DFT results

Crystal & Space group & System & Functional & Remark & Computed band gap [eV] \\
\hline
O4Pb3Sn & Pmm2, No. 25 & two-dimensional (2D) nanosheet, 1L & HSE06@PBE & - & 3.27 \\
CeGeNi2Si(100) surface & I4mm, No. 107 & t_film = 4.1 Å & optB86b-vdW & - & 0.00 \\
PtS2SnTe2 & - & two-dimensional (2D) nanosheet & HSEsol & doubtful: the step to a band edge, which was taken from another method's bands, may not hold here & 0.00 \\
SnSi2 & I-4m2 & (100) surface, 4.1 Å film, hydrogen-capped & PBE0@PBE & - & 2.78 \\